Computed values

* the gas-phase dissociative ionization e⁻ + BH3(PMe3) → BH2(PMe3) + H⁺ + 2 e⁻: ωB97M-V//ωB97X-D3(BJ) (remark: not checked against measurements) thermodynamic energy threshold E_thr at 0 K 17.43 eV
* gas-phase dissociative electron attachment e⁻ + GeMe2I → GeMe2⁻ + I: B2GP-PLYP-D3(BJ)//ωB97X-D3(BJ) (remark: not checked against measurements) thermodynamic energy threshold E_thr at 0 K 1.48 eV